(111)-oriented Si slab with one Si-H bond per top atom, to which 2.6 HF per nm² is then added, recoil ejection of Si2HF3 from the surface, COM kick to Si₂HF₃ along the outward normal, E_recoil = 15.97 eV, 2 Si-Si bonds to slab, group's Si at depth 2.96 Å from topmost atom, A_cell = 1.15 nm², T = 0 K, one run by r2SCAN molecular dynamics => largest force drawing Si₂HF₃ back toward the surface 3.41 eV/Å, Si₂HF₃ height relative to its initial position at maximum force 1.41 Å, polar ejection angle θ of Si₂HF₃ at the moment of escape 5 deg, E_∥ of Si₂HF₃ as it clears the surface 0.05 eV, kinetic energy of the Si₂HF₃ group about its centre of mass as it comes free 0.08 eV, kinetic energy in the slab upon escape of the Si₂HF₃ species 0.36 eV